Q: What does ωB97M-V/SMD//B3LYP-D4 give for the splitting of the silicon model compound SiH(SiH3)2-SiH3 at the Si-Si bond by the OH⁻ anion in water (extra explicit waters: 2, etchant: 1 M, mechanism: associative) (remark: this method missed its lab check; the change with temperature is unreliable)?
A: The overall free-energy barrier ΔG‡ (80 °C, largest climb from the reactants or any earlier minimum) is 55.6 kJ/mol and the log10 of the pseudo-first-order Eyring rate constant per bond in s⁻¹ at 80 °C and 1 mol/L etchant is 4.6.

Q: What does r2SCAN on r2SCAN+rVV10 geometries give for the reaction Hf-O + HBr → Hf-Br + H-O of one molecule with one Hf-O bond in glassy Hf2Si2O5N2 (at one 2.02 Å bond picked for a low transition state, with the attacked Hf bonded to 3 O and 2 N, and the leaving O to 1 Si and 1 Hf at an angle of 104° to the bond) (remark: barely checked against measurements; a learned potential made the glass; probably about 0.2 eV too low, to judge by coupled cluster on molecules; the search is unsure in glasses with a metal; the attacked bond doesn't fully break)?
A: The transition-state energy relative to the gas-phase molecule and pristine glass is 0.99 eV and the barrier height from the molecule's lowest-energy configuration adjacent to the bond is 0.14 eV.

Q: What does r2SCAN ΔSCF on r2SCAN+rVV10 geometries give for an O atom (bonded to C and Ti) of intact adsorbed Ti(OiPr)4 on bare NiSi(010), in the setting Pnma, whose b is the shortest axis (coverage 0.44 per nm²) (remark: its lab check passed, but had no case like this; the thin slab distorts; the surface is metastable, as it has a lower form; partly dissociated, with a bond stretched by over 18%)?
A: The O 1s BE (vs. EF, one-point calibration to experiment) is 531.78 eV.

Q: What does PBEsol ΔSCF on r2SCAN+rVV10 geometries give for an N atom (in a molecule with no bond to the surface; bonded to 2 C and Zr; accepting an H bond from N; one of 4 alike) of intact adsorbed Zr(NEtMe)4 on NH2- and NH-covered beta-phase Si3N4(0001) (6.0 and 6.0 per nm², respectively) (at a coverage of 0.67/nm²) (remark: its lab check passed, but had no case like this)?
A: The EB(N 1s) (adsorbate-free surface E_vac = 0, calibrated to one experimental line) is 402.16 eV and the ΔBE(N 1s) vs. the substrate peak is 1.61 eV.

Task: estimate the DFT-PBEsol result for the band of the O-H stretch of weakly hydrogen-bonded OH bonded to Si (the lower in wavenumber of 2 such; one mode per cell) at the reacting site before the step O-H* + RuCp2 → O-Ru(C5H5)* + CpH on α-cristobalite SiO2(101) surface with 4.9 single silanol groups per nm² (in-plane cell area of 1.6 nm²) (remark: not checked against measurements).
Answer: IR band intensity per simulation cell (electric field along the surface normal) 15 km/mol

Q: What does rev-vdW-DF2//r2SCAN+rVV10 give for the reaction H2O(g) + Cl* → OH* + HCl(g) (exchange with a surface group; the molecule's H atom bonds to the surface group's Cl atom, and the rest of the molecule stays on the surface) at a surface Al atom on otherwise clean AlN(10-10) surface (co-adsorbed H on an adjacent N, slab supercell with 1.23 nm² surface area per side) (remark: not checked against measurements; a barrierless path may exist; the saddle may be that of another motion)?
A: The Ea from the adsorbed state is 0.24 eV, the TS energy vs. separated reactants is 0.24 eV, the reverse reaction barrier relative to the adsorbed product state is 0.37 eV and the Ea,overall incl. desorption (largest energy increase from any state to a later one) is 0.72 eV.

Q: What does transition-state theory on r2SCAN+rVV10 give for the reaction Zn-O + H2 → Zn-H + H-O of one molecule with one Zn-O bond in glassy Zn2SiO4 (site: one bond selected for low TS energy, length: 3.4 Å, attacked Zn neighbours: 3 O, leaving O neighbours: 1 Si + 1 Zn, angles to the bond at O: 107°, 120°) (remark: not checked against measurements; a learned potential made the glass; other bonds change too; reducing the cations instead may be far more favourable; the attacked bond doesn't fully break; no tunnelling or back reaction)?
A: The log10 prefactor (s⁻¹, incl. ZPE term, 25 °C) is 12.6, the log10 prefactor (s⁻¹, incl. ZPE term, 400 °C) is 12.3 and the log10 prefactor (s⁻¹, incl. ZPE term, 900 °C) is 12.1.

Q: What does r2SCAN on r2SCAN+rVV10 geometries give for a free-standing (100) nanosheet of β-Ga2O3 (C2/m) containing 6 layers of cations (indexed on a 12.2 × 3.0 × 5.8 Å cell, 2×1 cell, bare, 2 Mg for Ga and 1 O vacancy per 35 Å² cell, dopants in the second cation layer) (remark: the same calculation in r2SCAN+rVV10 missed its lab check)?
A: The dopant segregation energy referenced to the mid-film site, negative when segregation is favored is -0.113 eV per Mg.